DFT results

Within r2SCAN, MnRh2Al4 in P4/mmm (on the lattice of MnRh2Cd4) is found to have a mean nearest-neighbour (NN) spacing of 2.735 angstrom and a ⟨d⟩ from the Al site to its 12 NNs of 2.991 angstrom.
Ba2CoAuN2 in #47 (in the Ba2CoCuN2 lattice) was studied in r2SCAN, where its mean nearest-neighbour (NN) spacing equals 2.164 angstrom and its ⟨d⟩ from the Au site to its 2 NNs equals 1.899 angstrom.
MoCoPt2 in #25 (spiral magnetic structure, 90° turn angle) was studied in PBEsol, where its mean nearest-neighbour (NN) spacing equals 2.664 angstrom.
Within r2SCAN, ordered Sc4BNSe1.5S0.5 in #12 (in the Sc8C2N2Se3S lattice) is found to have a mean nearest-neighbour (NN) spacing of 2.417 angstrom and a ⟨d⟩ from the B site to its 6 NNs of 2.358 angstrom.
Sc2Au2Zn3 in #12 (+2.4% biaxial (100) strain at constant perpendicular cell length) was studied in r2SCAN, where its mean nearest-neighbour (NN) spacing equals 2.667 angstrom, its minimum first-shell distance around Zn equals 2.496 angstrom and its maximum first-shell Zn–neighbour separation r_max equals 2.753 angstrom.
ordered SnS0.25Se0.5Te0.25 in #123 (in the Ge4SSe2Te lattice) was studied in r2SCAN, where its mean nearest-neighbour (NN) spacing equals 2.776 angstrom and its ⟨d⟩ from the Sn site to its 6 NNs equals 2.836 angstrom.
Y2ZnN in Cmcm (on the lattice of In2ZnN) was studied in r2SCAN, where its mean nearest-neighbour (NN) spacing equals 2.429 angstrom and its average distance from the Y site to the atoms in its nearest-neighbour shell equals 2.423 angstrom.
Within PBEsol, TaCoPt2Al4 in #123 (in the TaCoNi2Al4 lattice) is found to have a mean nearest-neighbour (NN) spacing of 2.579 angstrom and a ⟨d⟩ from the Pt site to its 12 NNs of 2.650 angstrom.
Ti3Co2Cu in #123 (shear strain of +0.75% between the [001] and [100] directions) was studied in r2SCAN, where its mean nearest-neighbour (NN) spacing equals 2.564 angstrom, its minimum first-shell distance around Co equals 2.547 angstrom and its maximum first-shell Co–neighbour separation r_max equals 2.573 angstrom.
TiNiAl3 in #156 (in the TiAgAl3 lattice) was studied in r2SCAN, where its mean nearest-neighbour (NN) spacing equals 2.638 angstrom and its ⟨d⟩ from the Ni site to its 11 NNs equals 2.746 angstrom.
Ba2CuAuAs2 in C2/m (+1.5% shear strain between [010] and [100]) was studied in PBEsol, where its mean nearest-neighbour (NN) spacing equals 2.783 angstrom, its minimum first-shell distance around As equals 2.443 angstrom and its maximum first-shell As–neighbour separation r_max equals 2.623 angstrom.
Within r2SCAN, ZrC12 in #225 (in the ZrB12 lattice) is found to have a mean nearest-neighbour (NN) spacing of 1.554 angstrom and a ⟨d⟩ from the C site to its 5 NNs of 1.799 angstrom.
PdF2-type NiF2 (noncoplanar tetrahedral spin state) was studied in PBEsol, where its mean nearest-neighbour (NN) spacing equals 2.011 angstrom.
TiGe2 in I4/mmm (on the lattice of MoGe2) was studied in r2SCAN, where its mean nearest-neighbour (NN) spacing equals 2.690 angstrom and its ⟨d⟩ from the Ti site to its 10 NNs equals 2.714 angstrom.
Mo3Co2Cu3 in #155 (in the Mo3Rh2Cu3 lattice) was studied in r2SCAN, where its mean nearest-neighbour (NN) spacing equals 2.513 angstrom and its ⟨d⟩ from the Co site to its 12 NNs equals 2.736 angstrom.
Within r2SCAN, Mg3YLu2Co2Au in Amm2 (on the lattice of Mg3YLu2Ir2Au) is found to have a mean nearest-neighbour (NN) spacing of 2.793 angstrom and a ⟨d⟩ from the Co site to its 9 NNs of 2.895 angstrom.
Within PBEsol, W2Ir3Pt3 in #187 (in the W2Ir3Co3 lattice) is found to have a mean nearest-neighbour (NN) spacing of 2.597 angstrom and a ⟨d⟩ from the Pt site to its 12 NNs of 2.640 angstrom.
Within r2SCAN, Sc4PdCu2Ga in #166 (+1% biaxial (11-20) strain at constant perpendicular cell length) is found to have a mean nearest-neighbour (NN) spacing of 2.835 angstrom, a minimum first-shell distance around Cu of 2.822 angstrom and a maximum first-shell Cu–neighbour separation r_max of 3.349 angstrom.
Within r2SCAN, Zr3Fe2Cu in #65 (+2% biaxial (001) strain at constant perpendicular cell length) is found to have a mean nearest-neighbour (NN) spacing of 2.758 angstrom, a minimum first-shell distance around Cu of 2.802 angstrom and a maximum first-shell Cu–neighbour separation r_max of 3.285 angstrom.
Within r2SCAN, VRu3 in I4/mmm (on the lattice of VNi3) is found to have a mean nearest-neighbour (NN) spacing of 2.469 angstrom and a ⟨d⟩ from the Ru site to its 12 NNs of 2.487 angstrom.
Ni3Mg in #139 (in the Pd3Mg lattice) was studied in r2SCAN, where its mean nearest-neighbour (NN) spacing equals 2.775 angstrom and its ⟨d⟩ from the Ni site to its 12 NNs equals 2.785 angstrom.
wurtzite BeO in P63mc (+5.4% shear strain between [11-20] and [1-100]) was studied in HSE06, where its mean nearest-neighbour (NN) spacing equals 1.626 angstrom, its minimum first-shell distance around O equals 1.626 angstrom and its maximum first-shell O–neighbour separation r_max equals 1.658 angstrom.
NaYSSe in #160 (shear strain of +1.5% between the [0001] and [1-100] directions) was studied in HSE06, where its mean nearest-neighbour (NN) spacing equals 2.816 angstrom, its minimum first-shell distance around S equals 2.748 angstrom and its maximum first-shell S–neighbour separation r_max equals 2.982 angstrom.
Within r2SCAN, Sc2Al3SiGe in #2 (+4.5% biaxial (001) strain at constant perpendicular cell length) is found to have a mean nearest-neighbour (NN) spacing of 2.643 angstrom, a minimum first-shell distance around Ge of 2.453 angstrom and a maximum first-shell Ge–neighbour separation r_max of 3.025 angstrom.